boron nitride in No. 216, iron dopant on a boron site (Fe_B), net spin 5 μB at charge 0 and 4 μB at charge -1
functional: r²SCAN + one-dimensional multiphonon theory with HSE06 coupling
remark: other routes probably dominate; such values missed their lab check badly, and real capture can be far faster
direct multiphonon capture cross-section at 300 K (electron capture at charge 0): 9.2e-24 cm²

alpha-alumina in No. 167, rhenium dopant on an aluminum site (Re_Al), net spin 1 μB at charge +3 and 2 μB at charge +2
functional: HISS + one-dimensional multiphonon theory with HSE06 coupling
remark: the carrier changes its orbital on the way; from an extrapolated curve; the repulsion is overstated; such values missed their lab check badly, and real capture can be far faster
direct multiphonon capture cross-section at 300 K (hole capture at charge +2): 1.5e-21 cm²

wurtzite aluminum nitride in No. 186, platinum dopant on an aluminum site (Pt_Al), net spin 2 μB at charge -1 and 1 μB at charge -2
functional: HSE06 + one-dimensional multiphonon theory
remark: from an extrapolated curve; such values missed their lab check badly, and real capture can be far faster
direct multiphonon capture cross-section at 300 K (electron capture at charge -1): 7.2e-24 cm²
direct multiphonon capture cross-section at 450 K (electron capture at charge -1): 3.1e-23 cm²
direct multiphonon capture coefficient at 300 K (electron capture at charge -1): 1.5e-16 cm³/s
activation energy of the capture cross-section near 300 K (electron capture at charge -1): 0.08 eV

cubic indium oxide, zinc dopant on an indium site (Zn_In), on the In site with 6 O neighbours at a mean 2.19 Å, net spin 1 μB at charge 0 and 0 μB at charge -1, in a metastable form at charge 0
functional: r²SCAN + one-dimensional multiphonon theory with HSE06 coupling
remark: the same atoms are lower as another defect; other routes probably dominate; such values missed their lab check badly, and real capture can be far faster
direct multiphonon capture cross-section at 300 K (electron capture at charge 0): 1.9e-21 cm²

argutite (germanium dioxide), platinum dopant on a germanium site (Pt_Ge), net spin 1 μB at charge +1 and 0 μB at charge 0
functional: HISS + one-dimensional multiphonon theory with HSE06 coupling
remark: such values missed their lab check badly, and real capture can be far faster
direct multiphonon capture cross-section at 300 K (hole capture at charge 0): 8.5e-15 cm²

zinc-blende gallium arsenide in No. 216, osmium dopant on a gallium site (Os_Ga), net spin 0 μB at charge +1 and 1 μB at charge 0
functional: DD-r²SCAN + one-dimensional multiphonon theory with HSE06 coupling
remark: from an extrapolated curve; other routes probably dominate; such values missed their lab check badly, and real capture can be far faster
direct multiphonon capture cross-section at 300 K (electron capture at charge +1): 1.9e-19 cm²

alpha-gallium nitride, aluminum–phosphorus defect pair (Al_Ga–P_N), net spin 1 μB at charge +1 and 0 μB at charge 0
functional: DD-r²SCAN + one-dimensional multiphonon theory with HSE06 coupling
remark: the pair isn't bound at some charges; from an extrapolated curve; near or past the s-wave limit, so it only shows fast capture; such values missed their lab check badly, and real capture can be far faster
direct multiphonon capture cross-section at 300 K (hole capture at charge 0): 9.2e-14 cm²

cubic yttrium oxide in No. 206, chlorine dopant on an oxygen site (Cl_O), net spin 0 μB at charge +1 and 1 μB at charge 0
functional: r²SCAN + one-dimensional multiphonon theory with HSE06 coupling
remark: from an extrapolated curve; near or past the s-wave limit, so it only shows fast capture; such values missed their lab check badly, and real capture can be far faster
direct multiphonon capture cross-section at 300 K (electron capture at charge +1): 8.6e-14 cm²